Within r2SCAN+D3(BJ), Hg1 S2 Se2 Zn3 in P3m1, No. 156 is found to have a modulus of rigidity (Hill average) of 25.87 GPa, a Young's modulus (Voigt–Reuss–Hill average) of 68.89 GPa, an elastic constant C11 of 101.6 GPa, an elastic constant C12 of 52.14 GPa and an elastic constant C13 of 44.58 GPa. Within DFT (PBE), LaSc2S4Cl in P4/mmm is found to have a modulus of rigidity (Hill average) of 16.09 GPa, a Young's modulus (Voigt–Reuss–Hill average) of 44.10 GPa, an elastic constant C11 of 90.81 GPa, an elastic constant C12 of 61.19 GPa and an elastic constant C13 of 35.09 GPa. diamond cubic Si in Fd-3m was studied in MACE-MPA-0 (machine-learned potential), where its modulus of rigidity (Hill average) equals 49.18 GPa, its Young's modulus (Voigt–Reuss–Hill average) equals 124.0 GPa, its elastic constant C11 equals 127.3 GPa, its elastic constant C12 equals 65.85 GPa, its elastic constant C44 equals 67.39 GPa and its isotropic Poisson ratio (VRH) equals 0.261. In experiments on it, the shear modulus is 66.6 GPa (isotropic aggregate from single-crystal elastic data), the Young's modulus is 165 GPa, the C11 is 165.7 GPa (cubic, single crystal), the C12 is 64 GPa (cubic, single crystal, 298 K), the C44 is 79.59 GPa (diamond cubic, single crystal) and the Poisson's ratio is 0.22 (diamond, single crystal). NiW in R-3m was studied in EAM (force field), where its modulus of rigidity (Hill average) equals 29.98 GPa, its Young's modulus (Voigt–Reuss–Hill average) equals 83.78 GPa, its elastic constant C11 equals 220.6 GPa, its elastic constant C12 equals 114.3 GPa, its elastic constant C13 equals 80.31 GPa and its elastic constant C33 equals 233.0 GPa. Al1 Fe2 W1 in I4/mmm, No. 139 was studied in EAM (force field) (remark: doubtful), where its modulus of rigidity (Hill average) equals 63.07 GPa, its Young's modulus (Voigt–Reuss–Hill average) equals 168.6 GPa, its frequency of the highest optical mode at Γ in the computed cell equals 318.8 cm^-1, its isotropic Poisson ratio (VRH) equals 0.337, its isotropic aggregate VP equals 5.094 km s⁻¹ and its S-wave velocity of the polycrystalline material equals 2.527 km s⁻¹. Within SevenNet-0 (machine-learned potential), Zn2SSe in R-3m is found to have a modulus of rigidity (Hill average) of 29.38 GPa, a Young's modulus (Voigt–Reuss–Hill average) of 78.78 GPa, an elastic constant C11 of 131.5 GPa, an elastic constant C12 of 63.71 GPa, an elastic constant C13 of 53.08 GPa and an elastic constant C33 of 138.9 GPa. Within MACE-MPA-0 (machine-learned potential), Ga1 N4 Sc1 Y2 in R-3m, No. 166 is found to have a modulus of rigidity (Hill average) of 87.01 GPa, a Young's modulus (Voigt–Reuss–Hill average) of 223.8 GPa, an elastic constant C11 of 309.3 GPa, an elastic constant C12 of 120.7 GPa, an elastic constant C13 of 89.34 GPa and an elastic constant C33 of 354.5 GPa. Hg5 Se4 Te1 in Imm2, No. 44 was studied in Stillinger-Weber (force field), where its modulus of rigidity (Hill average) equals 17.51 GPa, its Young's modulus (Voigt–Reuss–Hill average) equals 46.96 GPa, its isotropic Poisson ratio (VRH) equals 0.341, its isotropic aggregate VP equals 2.970 km s⁻¹, its S-wave velocity of the polycrystalline material equals 1.459 km s⁻¹ and its Debye characteristic temperature from elastic data equals 158.4 K. NbSiC2 in P3m1 was studied in PET-OMAD-S (machine-learned potential), where its modulus of rigidity (Hill average) equals 71.17 GPa, its Young's modulus (Voigt–Reuss–Hill average) equals 190.4 GPa, its elastic constant C11 equals 323.4 GPa, its elastic constant C12 equals 113.5 GPa, its elastic constant C13 equals 127.2 GPa and its elastic constant C33 equals 387.5 GPa. Within SevenNet-l3i5 (machine-learned potential), Al1 In2 Lu1 O6 in R3, No. 146 is found to have a modulus of rigidity (Hill average) of 70.37 GPa, a Young's modulus (Voigt–Reuss–Hill average) of 183.9 GPa, an elastic constant C11 of 288.9 GPa, an elastic constant C12 of 142.7 GPa, an elastic constant C13 of 97.97 GPa and an elastic constant C33 of 207.7 GPa. Hg1 N1 P1 Si1 in P3m1, No. 156 was studied in MACE-MPA-0 (machine-learned potential), where its modulus of rigidity (Hill average) equals 27.31 GPa, its Young's modulus (Voigt–Reuss–Hill average) equals 74.84 GPa, its elastic constant C11 equals 133.2 GPa, its elastic constant C12 equals 76.69 GPa, its elastic constant C13 equals 65.07 GPa and its elastic constant C33 equals 191.9 GPa. zinc-blende CdS was studied in DFT (PBEsol), where its modulus of rigidity (Hill average) equals 17.50 GPa, its Young's modulus (Voigt–Reuss–Hill average) equals 47.95 GPa, its elastic constant C11 equals 74.11 GPa, its elastic constant C12 equals 54.84 GPa and its elastic constant C44 equals 26.09 GPa. Experimentally, CdS (P63mc) has a shear modulus of 15 GPa. Experimentally, CdS (hexagonal, P63mc) has a Young's modulus of 42 GPa (293 K, polycrystal average from single-crystal data).